RPBE predicts that AuPd₂Zr (112) (I4/mmm) has a C adsorption energy (RPBE) of 3.48 eV, an O adsorption energy (RPBE) of -0.57 eV and a DFT-RPBE ΔΔE_ads(C − O) of 4.04 eV.
RPBE gives Ir₂Sc (101̄2) (P6₃/mmc) a C adsorption energy (RPBE) of 1.56 eV.
RPBE predicts that NiRh₂Sb₃Te₃ (310) (Pmn2₁) has a C adsorption energy (RPBE) of 4.21 eV, a *CH₃ adsorption energy ΔE from RPBE of 0.78 eV and a DFT-RPBE adsorption energy of atomic carbon minus that of CH₃ of 3.43 eV.
RPBE gives CuPdRhSn (110) (F4̄3m) a C adsorption energy (RPBE) of 2.84 eV.